Computed values

Within DFT-PBEsol, Ni5AuAg2 (#42) is found to have an excess enthalpy over a mechanical mixture of Pmm2 Au3Ag and Pmm2 Ni3Ag of 12.70 meV/atom, a ν_H of 0.371, a longitudinal acoustic velocity (polycrystalline average) of 4.670 km s⁻¹, a v_t (polycrystal) of 2.118 km s⁻¹ and a θ_D from the mean sound velocity of 303.9 K.